{"compound": "CuRh₉Ti₂", "space_group": "P4/mmm", "system": "neutral Hᵢ, cell size N_atoms = 48", "method": "r²SCAN", "DOS within ~0.4 eV of E_F [states/eV per atom]": 0.846}
{"compound": "W₂Nb₂S₅Se₃", "space_group": "P1", "system": "Sb_{Se} (site 3 of 3), sublattice concentration 1/6", "method": "rVV10", "DOS within ~0.4 eV of E_F [states/eV per atom]": 0.591}